Computed values

Rb2CuNiCl6 [P-3m1] by HSE06 -> maximum atom-resolved spin moment 1.646 Bohr magnetons
Mg4IrPtAl2 [P-6m2, no. 187], at 4 GPa by r2SCAN -> reflectivity at 589 nm 43.28 %, real refractive index (589 nm) 2.850, k (589 nm) 2.297, real refractive index (193 nm) 1.320, k (193 nm) 1.728